Simulation summary

Compound; Symmetry; Case; Method; Remark; Result
wurtzite GaN alloyed with Zn and Hf at 8.33% and 8.33% of the cation sites, respectively; -; fully relaxed, single Ga₄₀Zn₄Hf₄N₄₈ SQS; DFT-LDA; the same calculation in HSE06 missed its lab check; calculated band gap (counting any defect levels) 1.79 eV
diamond cubic silicon; #227; B in an interstitial position (Bᵢ), charge 0, spin 1/2, about Cs symmetry, nucleus: B with 4 Si at 1.98 to 2.14 Å, part of the defect and with the most spin; HSE06 hybrid DFT; this charge is never the stable one; "quadrupole coupling eQVzz/h of ¹¹B -1.26 MHz; field-gradient asymmetry η 0.40; net spin on the atom (in its Voronoi cell) 0.361 electrons; net s spin on the atom (in its PAW sphere) 0.015 electrons; net p spin on the atom (in its PAW sphere) 0.176 electrons"
SiH₂CH₃* dissociation to SiHCH₃* + H* over the hexagonal MoSi₂(10-11) surface with Si termination; -; -; RPBE//rev-vdW-DF2; -; activation barrier from the adsorbed reactant 0.28 eV
gaseous Fe(C2H4)(CO)4; -; name: tetracarbonyl(ethylene)iron; PBE0-D3(BJ)//ωB97X-D3(BJ); not checked against measurements; anion vertical detachment energy (the anion is in loosely held pieces) 2.93 eV
gaseous TaCl4(OPh); -; name: tetrachloro(phenoxo)tantalum; ωB97X-D3(BJ); -; "Hirshfeld charge on the Ta atom 0.65 e; least positive Hirshfeld charge on one Cl atom -0.20 e; most positive Hirshfeld charge on one Cl atom -0.12 e; Hirshfeld charge on the phenoxo ligand -0.08 e"
(001)-oriented polar orthorhombic HfO₂ (space group Pca2_1) between short-circuited nitrogen-terminated TaN(111) electrodes; -; 8 cation planes thick, rock-salt TaN strained to fit the film, abrupt single-domain model, polarization counted from cubic fluorite, at the interface that the polarization points toward; r²SCAN+rVV10; "not checked against measurements; an electrode reconstructed; the film reconstructed here"; "distance from the film's outermost cations to the electrode's first plane 2.10 Å; buckling of the electrode's first plane 0.84 Å; Bader charge of the nearer half of the electrode -2.98 e/nm²; mean Bader charge of the film's outermost O -1.27 e; greatest height of the film's O beyond its outermost cations 0.15 Å"
P42/nmc tetragonal Hf₀.₂₅Zr₀.₇₅O₂, Ba on 6.25% of cation sites, compensating O vacancies on 3.12% of O sites; -; fully relaxed, single Zr₂₃Hf₇Ba₂O₆₂ SQS; r²SCAN+rVV10; "not checked against measurements; the tetragonal cell is distorted, and is tetragonal only on average"; "shortest edge of the pseudocubic cell 5.113 Å; middle edge of the pseudocubic cell 5.173 Å; longest edge of the pseudocubic cell 5.175 Å"
MoHCl₂ → MoCl₂ + H (gas phase); -; -; r²SCAN-D4//ωB97X-D3(BJ); not checked against measurements; bond dissociation energy at 0 K 2.49 eV
a-Ga-Zn-O (cation ratio Ga:Zn = 5:1); -; Ga atom (bonded to 4 O at 1.85 to 1.88 Å), quenched sample no. 2, free of defects; r2SCAN meta-GGA; "such values missed their lab check; a learned potential made the glass"; "quadrupole coupling C_Q of ⁷¹Ga 14.6 MHz; field-gradient asymmetry η 0.79"
elementary step Al(CH₃CH(CH₂)CH₃)3F* + RuF₄* → Al(CH₃CH(CH₂)CH₃)2F* + Ru(CH₃CH(CH₂)CH₃)F₄* on the Al termination of RuAl(100); -; -; harmonic transition-state theory on optB88-vdW//rev-vdW-DF2; "the same calculation in rev-vdW-DF2 missed its lab check on barriers; the barrier may be too low, as DFT didn't follow the whole path"; "log10 of the forward rate constant in s⁻¹ (200 °C, per site at unit coverages) 0.6; log10 of the forward rate constant in s⁻¹ (300 °C, per site at unit coverages) 2.6; log10 of the forward rate constant in s⁻¹ (400 °C, per site at unit coverages) 4.1; log10 of the backward rate constant in s⁻¹ (300 °C, per site at unit coverages) 4.7"
gas-phase dissociative ionization e⁻ + SnEt2Cl2 → SnEtCl2⁺ + C2H5 + 2 e⁻; -; -; PBE0-D3(BJ)//ωB97X-D3(BJ); not checked against measurements; thermochemical threshold energy at 0 K 10.22 eV
bare TiN(100); -; "reaction [C5H4N]* + MoO2Cl2 → Cl* + [C5H4N]MoO2Cl* at a full inhibitor layer of pyridine (bound by pyridine → C5H4N* + ½ H2; 4.5 per nm²), less one molecule per cell,, 1.78 nm² cell"; r²SCAN+rVV10; "not checked against measurements; from a constrained structure, not a true saddle; the top may be a constrained point on the way into the layer"; transition-state energy (relative to the separated reactants) -0.78 eV